{"compound": "ruthenium metal", "space_group": "No. 194", "system": "randomly distributed substitutional Ti on Ru sites, concentration of 6.2 per 100 host sites", "method": "PBEsol", "typical nearest-neighbour Ti–Ti separation [Å]": 3.55, "typical distance d(Ti–Ru) to the closest Ru atom [Å]": 2.63, "typical nearest-neighbour Ru–Ru separation [Å]": 2.61}
{"compound": "one Si atom on free-standing monolayer h-BN with a four-atom hole (one B and its three neighbours)", "method": "r2SCAN+rVV10", "remark": "not checked against measurements; roughly relaxed, and needn't be a minimum or a saddle", "energy relative to the free atom held at the neck of the widest channel [eV]": -0.01}
{"compound": "shorted FeCAP made of (001)-oriented Pca21 HfO2 and (111)-oriented, titanium-terminated TiN electrodes", "system": "8 cation planes thick, rock-salt TiN strained to fit the film, abrupt single-domain model, polarization counted from cubic fluorite, with 1/2 O removed and 1/2 N added for each outermost cation at its top interface, at the top electrode", "method": "LDA on r2SCAN+rVV10 geometries", "remark": "the same calculation in r2SCAN+rVV10 missed its lab check; a band edge is near the Fermi level in r2SCAN+rVV10, so carriers may spill into the film; electrons in the film probably pin an interface's barrier; includes any change in the interface's bonding", "change in electron barrier height on polarisation reversal (pointing away from the electrode minus towards it) [eV]": 1.03}
{"compound": "reaction HfCpCl3* + H* → HfCpCl2* + HCl* on Si-terminated HfSi(210) (axes b < c < a)", "method": "RPBE//rev-vdW-DF2", "remark": "a reactant or product has no intact minimum", "E_a relative to separately adsorbed reactants [eV]": 1.52}
{"compound": "monoclinic HfO2", "space_group": "P21/c", "system": "F on O's site next to In on Hf's site, in its lowest form at each charge", "method": "HSE06", "remark": "not checked against measurements", "lowest principal value of the force dipole tensor at defect charge q = 0 (positive when it dilates the crystal) [eV]": 1.8, "second-largest principal component of the elastic dipole tensor for charge state 0 (positive if the defect expands the lattice) [eV]": 4.0, "largest principal value of the elastic dipole tensor in charge state 0 (positive for lattice expansion) [eV]": 6.4}
{"compound": "GaAs(110) surface terminated by one OH per top-layer Ga and one H per top-layer As", "system": "reaction O-H* + SiH3(NiPr2) → O-SiH3* + HNiPr2 (first ligand exchange), lateral cell area of 1.35 nm²", "method": "rev-vdW-DF2//r2SCAN+rVV10", "remark": "not checked against measurements", "reactant adsorption energy (negative if bound) [eV]": -0.59, "energy of reaction between isolated reactants and isolated products [eV]": -0.77, "reaction energy from separated reactants to adsorbed products, before desorption [eV]": -1.16, "desorption energy of the volatile product [eV]": 0.39}
{"compound": "Si vacancy near the 4H-SiC/nitrided SiO2 interface, polar faces", "system": "1.3 Å into the 4H-SiC from interface 2, the C face, (000-1), of 4H-SiC against nitrided SiO2, at a site bonded to 2 C + 2 N", "method": "HSE06", "remark": "one site in one model", "M_tot (spin) for charge state -1 [Bohr magnetons]": 1, "minimum cross-vacancy N-C distance, q = -1 [Å]": 1.45, "largest Hirshfeld atomic magnetic moment, on C, in charge state -1 [Bohr magnetons]": 0.47}
{"compound": "OH adsorbate on a clean TiO2(001) substrate (anatase phase)", "system": "non-dissociative adsorption, θ = 0.78 nm⁻²", "method": "rev-vdW-DF2//r2SCAN+rVV10", "remark": "not checked against measurements; the real surface's reconstruction is left out; the surface is metastable, as it has a lower form; a bond of the surface opens", "adsorption energy, defined as E(adsorbate/surface) − E(surface) − E(free adsorbate) [eV]": -2.32}
{"compound": "(0001) face of beta-Si3N4 carrying 6.0 NH2 sites and 6.0 NH sites per nm²", "system": "band of the symmetric N-H stretch of weakly hydrogen-bonded NH2 bonded to Hf and Si (the higher in wavenumber of 2 such; one mode per cell) at the reacting site before the step N-HfCl(NH2)2* + NH3 → N-Hf(NH2)3* + HCl (earlier: HfCl4 binds at N-H and loses Cl as HCl, then NH3 replaces the grafted group's Cl with NH2, releasing HCl (twice)), A_cell = 1.5 nm²", "method": "PBEsol", "remark": "not checked against measurements", "IR intensity per cell with the field normal to the surface [km/mol]": 0.7}
{"compound": "a-In–Ga–Zn–O with cation ratio In:Ga:Zn = 2:1:1", "system": "O atom (bonded to 3 In and 1 Zn; 3.90 Å from the defect) at an O vacancy (charge 0; the missing O was bonded to 2 In, 1 Ga and 1 Zn; nearest metals Ga at 2.2 Å, Zn at 2.2 Å, In at 2.3 Å, In at 2.6 Å and In at 3.0 Å)", "method": "HSE06 on r2SCAN geometries", "remark": "such values missed their lab check; a learned potential made the glass; includes a lasting rearrangement of the glass", "¹⁷O quadrupole coupling constant (C_Q) [MHz]": 2.14}
{"compound": "aqueous cleavage of the Si-O bond of SiF-O at a corner of the cage Si4O6, whose other corners bear H (a cluster model of SiO2) by water (helped by H3PO4)", "system": "3 additional explicit waters, etchant concentration 1 mol/L, associative mechanism, alternative to the lowest-energy path located", "method": "ωB97M-V/C-PCM//B3LYP-D4", "remark": "this method missed its lab check", "activation free energy at 25 °C (largest rise from the reactants or any earlier minimum) [kJ mol⁻¹]": 51.6}
{"compound": "germanium monotelluride", "space_group": "No. 160", "system": "polar rhombohedral structure, in uniaxial strain normal to (11-20), lateral lattice held", "method": "PBEsol", "remark": "not checked against measurements; in r2SCAN an instability sets in before the peak", "ideal strength under uniaxial strain (first maximum of the true stress) [GPa]": 10.2, "nominal tensile strain at the stress maximum [%]": 24}